Calculated properties

PBEsol on r2SCAN geometries gives vacancy-mediated migration of Si in cubic niobium(IV) carbide in Fm3̄m (on C's site, paired with a vacancy of C) (remark: the same calculation in r2SCAN missed its lab check; the ideal crystal is unstable in this method) an activation energy of diffusion at a fixed vacancy concentration of 2.45 eV.
DFT-r2SCAN predicts that vacancy-mediated migration of Mn in cubic AlOs in Pm3̄m (on Os's site, paired with a vacancy of Os) (remark: this method missed its lab check; an upper bound) has an activation energy of diffusion at a fixed vacancy concentration of 2.84 eV.